Computed values

Formula	Symmetry	Case	Theory	δ$_{IS}$ (Sn, rel. to CaSnO$_{3}$ or SnO$_{2}$) [mm/s]	Quadrupole splitting ΔE$_{Q}$ of Sn [mm/s]	V$_{zz}$(Sn) [×10²¹ V/m²]	Asymmetry parameter of the electric field gradient at Sn
calcium tin selenide (Ca$_{2}$SnSe$_{3}$)	Immm	119Sn Mössbauer spectroscopy	r2SCAN+rVV10	3.92	0.45	-5.47	0.11
Hf$_{5}$AgSn$_{3}$ intermetallic	P6$_{3}$/mcm	119Sn Mössbauer spectroscopy	DFT (r2SCAN)	1.61	-0.41	4.86	0.41
Na3NpSn2Te6	C2/m	119Sn Mössbauer spectrum	r2SCAN+rVV10	3.26	0.07	-0.79	0.24
MgRuSn intermetallic	P4/nmm	119Sn Mössbauer spectroscopy	DFT (r2SCAN)	1.73	0.27	-3.22	0.00